DFT results

With DFT-r2SCAN, we obtain for a ZrRhGa(10-10) slab (space group P-62m, #189) (12.5 Å thick film) a calculated energy band gap of 0.0 eV. With r2SCAN+D3(BJ), we obtain for Mo2WVSe5Te3 (space group Pm, #6) a density of 7.458 g/cm3, an average nearest-neighbor distance of 2.554 Å, an a-axis length of 5.873 Å, a unit-cell parameter b of 3.391 Å, a c of 13.46 Å and a cell angle beta (conventional cell) of 90.35 degrees. With SevenNet-l3i5 (machine-learned potential), we obtain for the point defect Pb_Sb in a sheet of ScSbSe3 (1 out of 4) a substitution energy E_sub of -0.4 eV. With sX-LDA, we obtain for a neutral P vacancy (site 6 of 7) in Ga8P7As (space group P3m1) (48-atom cell) a calculated gap between the highest occupied and lowest unoccupied levels of 0.000 eV, a net μ_spin per cell of 1 Bohr magnetons and a maximum local spin moment of 0.120 Bohr magnetons. With TM, we obtain for the point defect Fe_Ni in Ti2MnIr2NiAl2 (space group P-4m2, #115) (1 out of 4) an electronic density of states near the Fermi level (within about 0.4 eV) of 0.465 states/eV per atom. With r2SCAN+D3(BJ), we obtain for a sheet of Ga4Se3S (space group C2/m, #12) (3-layer) a reciprocal of the direction-averaged inverse hole effective mass of 5.729 m_0. With MEAM (force field), we obtain for the (001) surface of V4Pd5 (space group I4/mmm) (5.5 Å film) a surface formation energy of 2.3 J m-2. Calculations on Fe6Pt2PdNi (space group P4mm, #99) with SOGGA (remark: doubtful: it includes the strain energy of another functional's geometry) yield an enthalpy of formation of 0.0 eV atom⁻¹. With PET-OMat-S (machine-learned potential), we obtain for Ru substituting for Ir (site 2 of 4) in La3Ir8In (space group Cm) (1 in 24) (remark: doubtful) a substitution energy E_sub of 0.9 eV. Calculations on the point defect Ag_Mg in Rb2MgMnF6 (space group P4/mmm, #123) (1 out of 4) with optB88-vdW (remark: not the ground state) yield a calculated largest energy gap near the Fermi level of 1.463 eV and a calculated gap between the highest occupied and lowest unoccupied levels of 0.000 eV. Calculations on CsFeGaF6 (space group P312, #149) with DFT-PBEsol yield an enthalpy of formation of -2.5 eV atom⁻¹. With DFT-r2SCAN, we obtain for tetragonal yttrium disilicide an electronic density of states near the Fermi level (within about 0.4 eV) of 0.409 states/eV per atom. Calculations on the point defect Ta_W (site 1 of 2) in W4MoC5 (space group P-6m2, #187) (1 out of 16) with DFT-HSE06 yield an electronic density of states near the Fermi level (within about 0.4 eV) of 0.143 states/eV per atom. Calculations on the point defect Vac_Al[0] (site 2 of 6) in Ti4NiAgAl6 (space group Imm2, #44) (24-atom host supercell) with DFT-PBEsol yield an electronic density of states near the Fermi level (within about 0.4 eV) of 0.800 states/eV per atom, a spin polarisation in the vicinity of the Fermi level of -0.99 %, a net μ_spin per cell of 0.724 Bohr magnetons and a maximum local spin moment of 0.144 Bohr magnetons. With r2SCAN+D3(BJ), we obtain for the point defect Ru_Sn in K2NiF4-type barium orthostannate (1 out of 5) a net μ_spin per cell of 2 Bohr magnetons and a maximum local spin moment of 1.240 Bohr magnetons. With DFT-r2SCAN, we obtain for Pb substituting for Si (site 5 of 7) in Sn4Ge5Si7 (space group P3m1) (1 in 21) a substitution energy E_sub of 0.3 eV. With DFT-HSE06, we obtain for the (100) surface of ZnP2 (space group Pna21) (18.4 Å film) a surface formation energy of 0.5 J m-2. Calculations on YbCuAs2 (space group P4/nmm, #129) with DFT-r2SCAN (remark: doubtful) yield an electronic density of states near the Fermi level (within about 0.4 eV) of 2.185 states/eV per atom. Calculations on HfBi3 (space group Cmcm, #63) with HISS yield an electronic density of states near the Fermi level (within about 0.4 eV) of 0.427 states/eV per atom. With DFT-HSE06, we obtain for a neutral Ga vacancy (site 3 of 5) in Sc3ZrGa12 (space group P4/mmm) (32-atom cell) an electronic density of states near the Fermi level (within about 0.4 eV) of 0.302 states/eV per atom. Calculations on YV2Al4 (space group I4/mmm, #139) with PET-OMat-S (machine-learned potential) yield an elastic tensor component C44 of 70.31 GPa, a Poisson's ratio (Voigt–Reuss–Hill average) of 0.230, a speed of sound (longitudinal, polycrystalline) of 6.788 km/s, a transverse acoustic velocity v_T in polycrystalline form of 4.019 km/s and a Debye temperature derived from elastic moduli of 516.7 K. With DFT-r2SCAN, we obtain for FeCo6Ga3 (space group P21/m) a volume of 12 Å³ per atom. With PET-OMat-S (machine-learned potential), we obtain for ZrRhPdAl (space group I-4m2, #119) a minimum optical phonon frequency ω_min at the Γ point (imaginary modes negative) of 98.75 cm⁻¹. With DFT-PBEsol, we obtain for the point defect Vac_Au[0] (4-fold site) in La2Au3Zn4Ga (space group P-4m2, #115) (30-atom host supercell) an electronic density of states near the Fermi level (within about 0.4 eV) of 0.604 states/eV per atom. Calculations on the (001) surface of FePTe (space group P21/c) (5.5 Å film) with HISS yield a calculated energy band gap of 0.0 eV. With DFT-r2SCAN, we obtain for the (11-20) surface of Sc6TaO12 (space group R-3) (9.2 Å film) an electron affinity (EA) of 1.7 eV. With DFT-PBEsol, we obtain for Ta4Ir5 (space group I4/mmm) a volume of 16 Å³ per atom. With PBEsol+SOC, we obtain for CsInVCl6 (space group P312, #149) (remark: not the ground state) a net magnetization of 0.3 μB per atom. Calculations on an Y3Pt2Ni(110) slab (space group P4/mmm, #123) (12.1 Å thick film) with DFT-HSE06 yield a calculated energy band gap of 0.0 eV. Calculations on a (100) film of IrB (iridium monoboride) (roughly 8 angstroms thick) with DFT-HSE06 (remark: doubtful) yield an electronic density of states near the Fermi level (within about 0.2 eV) of 0.350 states/eV per atom. Calculations on MgNi2In4 (space group R-3m, #166) with SG4 yield an electronic density of states near the Fermi level (within about 0.2 eV) of 0.474 states/eV per atom. Calculations on the point defect Cr_Pd (site 1 of 2) in Pd3NiSe4 (space group P42/m, #84) (1 out of 12) with DFT-r2SCAN yield a net μ_spin per cell of 4.001 Bohr magnetons and a maximum local spin moment of 3.609 Bohr magnetons.